DFT results

LDA predicts that Cs2HgI (Cmcm) has a lowest zone-centre optic mode frequency (negative when imaginary) of 11.72 1/cm.

r2SCAN+D3(BJ) predicts that CaBi2ZrO6 (R3) has an electron effective mass of 0.92 m0.

LDA gives Rh₃CuNi₄ (P4/mmm) a magnetic moment of 0.00 μ_B/atom.

rVV10 predicts that YHTe₂ (P2₁/m) has a formation enthalpy of -0.77 eV per atom.